DFT results

UMn (Fd$\bar{3}$m, no. 227)
functional: r2SCAN
formation energy per atom: -0.11 eV per atom